Calculated properties

Pb4SSeTe2 (space group Pmm2), -1.6% biaxial strain parallel to (010) by DFT-PBEsol (remark: doubtful: the gap is so narrow that the bands may be crossed or inverted) => computed band-gap energy 0.1 eV
InScO<sub>3</sub> (space group R3c) by HSE03 => computed band-gap energy 4.1 eV